[GGA-PBEsol] monoclinic Cd₂Zn₃S₅ [Cm, monoclinic], neutral Cdᵢ, 30-atom simulation cell: largest displacement of a host atom = 0.182 Å
[r²SCAN] orthorhombic SnSiGe₂ [Pmn2₁, orthorhombic], neutral Geᵢ, 32-atom simulation cell: largest displacement of a host atom = 0.204 Å
[r²SCAN] MgO [F-43m], neutral H interstitial, 32-atom cell: largest displacement of a host atom = 0.276 Å
[GGA-PBEsol] monoclinic InGaAlSb₃ [Cm, monoclinic], neutral Cuᵢ, 36-atom simulation cell: largest displacement of a host atom = 0.181 Å